First-principles data

Hf5In2 (space group C2/m), (100) surface, 12.6 Å film / HSE06 / density of states within about 0.2 eV of the Fermi level: 0.780 states/eV per atom
Al3MgBa2Ge4 (space group C222), Cd dopant on an Al site (Cd_Al) (5-fold site), site fraction 1/9 / r2SCAN / lattice constant a: 6.745 Å / lattice constant b: 6.730 Å / lattice constant c: 10.39 Å / mean distance from the doped site to its 5 nearest neighbours: 2.775 Å / change in volume per atom: 0.971 %
(010) NiAsS surface (space group Pca2_1), d_slab = 5.6 Å / r2SCAN / mean distance to the nearest neighbour: 2.305 Å / distance between the film's outermost nuclei: 4.063 Å / shortest distance between two atoms: 2.303 Å
V2MnB4 (space group Imm2) / PBEsol / net magnetic moment: 0.26 μB/atom
Co2RbSe2 (space group I4/mmm) / r2SCAN (remark: doubtful: it relaxed to a cell whose proportions differ from the given one's by over 8%) / volume: 21.9 Å³/atom
(111) SnFe3 surface (space group Pm-3m), d_slab = 8.6 Å / LDA (remark: doubtful: it includes the strain energy of another functional's geometry) / surface energy: 1.62 J/m2
fergusonite LaNbO4 (space group C2/c), Pd substituting for Nb, 1 in 4 / PBEsol+SOC / net spin moment of the cell: 0.965 μB / largest spin moment on one atom: 0.298 μB / largest orbital moment on one atom, in size: 0.012 μB
BiAu3Pd12 (space group P4/mmm), Li dopant on a Pd site (Li_Pd) (site 3 of 5), site fraction 1/24 / r2SCAN+SOC (remark: doubtful: it includes the strain energy of another functional's geometry) / substitution energy: -1.11 eV